First-principles data

orthorhombic Fe₂W₃O₁₂ / r²SCAN+U / magnetic moment: 0.00 Bohr magnetons per atom
Pb₂₁CoV₇O₃₂(PO₄)₆ in R3 / r²SCAN+rVV10 / density: 7.53 g/cm³ / E_compound − E_competing phases: 27 meV per atom
Bi₄As₃Se in Pm / RPBE (remark: on (100)) / areal double-layer capacitance C_dl from DFT-RPBE: 16.2 μF/cm² / potential of zero charge (RPBE): -0.85 V
SiC in Pmc21 / DFT-HSE06 / theoretical energy band gap: 3.21 eV; vs observed: SiC (α, P63mc): band gap = 3.03 eV
Mn₅GeB₂ in I4/mcm, (001) surface plane, slab: large / RPBE / adsorption energy of COOH calculated with the RPBE functional: -0.67 eV / adsorption energy of HCOO calculated with the RPBE functional: -0.83 eV / ΔE_COOH* − ΔE_HCOO* calculated with RPBE: 0.17 eV
ZrVZn₄ in F4̄3m, (211) surface plane / DFT-r2SCAN / surface energy per unit area: 1.71 J/m2
BaLaNi₄In₄ in P2/m, (100) surface plane / RPBE (remark: relaxed again to a volume 10% larger than its try's) / energy of carbon adsorption with the revised Perdew–Burke–Ernzerhof (RPBE) functional: 2.53 eV / energy of oxygen adsorption with the revised Perdew–Burke–Ernzerhof (RPBE) functional: -0.16 eV / RPBE adsorption energy difference E_ads(C) − E_ads(O): 2.69 eV
YCo₂P₂ in I4/mmm, interstitial H atom (Hᵢ) / DFT-r2SCAN (remark: in a cell of 40 atoms) / E_bind (single H interstitial): -0.97 eV / partial atomic volume of a single added H atom: 3.4 Å3
CsKAgNbS₄ in C2/c / DFT-r2SCAN / lightest principal electron mass: 2.21 m_e / electron effective mass in the heaviest direction: 21 m_e / energy separation to the next conduction band at the CBM: 0.11 eV / minimum interband spacing to the next-higher band over near-edge electron states: 0.02 eV / absolute CBM offset between spin channels: 0.00 eV / smallest principal effective mass of holes: 0.91 m_e
In₄Nb₃O₆ in P2₁/m / r²SCAN+rVV10 / formation energy from the elements: -1.82 eV/atom
TiTaW₂ in Fm3̄m / DFT-r2SCAN / density: 15.04 g/cm³ / E_compound − E_competing phases: 76 meV per atom / atomization energy per atom: 7.16 eV/atom / N(E_F): 0.84 per eV per atom
vacancy-ordered double perovskite Cs₂TiI₆, interstitial H atom (Hᵢ) / r²SCAN, against HSE06's band edges / donor level below the CBM: 0.63 eV / acceptor ionization energy: 1.73 eV / min(E_T − E_V, E_C − E_T) for the deepest defect level: 0.63 eV / formation energy of interstitial H⁺ with the Fermi level at the valence band maximum: 0.40 eV
PbTi₃(P₂O₇)₄ in R3 / r²SCAN+U+rVV10 / V/N: 12.8 A^3/atom
HfW₃Cl₁₀ in C2/m / r²SCAN+rVV10 / density: 4.59 g/cm³ / E_compound − E_competing phases: 13 meV per atom / atomization energy per atom: 4.57 eV/atom
UHf₂C₃ in P3̄m1 / DFT-r2SCAN / formation energy from the elements: -0.80 eV/atom
BaSr2Ge3O9 in P-1 / DFT-r2SCAN / magnetic moment: 0.00 Bohr magnetons per atom
Ti₇Cd₂Ga₂B₈ in Pmn2₁ / DFT-r2SCAN / formation energy from the elements: -0.75 eV/atom
ordered Hf₀.₅Ti₀.₅O₂ in Pca2₁ / DFT-HSE06 / theoretical minimum direct band gap: 4.64 eV
Ca₃GeS₄ in Pmn2₁, P substitutional on S (P_S) / the study of a defect (r²SCAN, against HSE06's band edges, with one trapped carrier's self-interaction removed) / defect formation enthalpy at mid-gap E_F under the growth conditions most favourable to the defect: 0.99 eV
ScAlF₆ in R3̄ / DFT-r2SCAN / density: 2.98 g/cm³ / E_compound − E_competing phases: -5 meV per atom / atomization energy per atom: 5.66 eV/atom
Zn₂SnSiN₄ in Pc / the study of doping limits (r²SCAN, against HSE06's band edges) / p-type Fermi-level pinning energy above the valence-band maximum: 1.04 eV / n-type pinning energy below the CBM: 0.24 eV
CaLu₂Te₄ in R3̄m / r²SCAN+rVV10 / theoretical energy band gap: 1.34 eV
Tl₃In₃WO₁₂ in R3 / DFT-r2SCAN / magnetic moment: 0.00 Bohr magnetons per atom
AgTa₃S₆ in P6₃/mcm / r²SCAN+rVV10 / density: 7.06 g/cm³ / atomization energy per atom: 5.74 eV/atom / N(E_F): 0.463 per eV per atom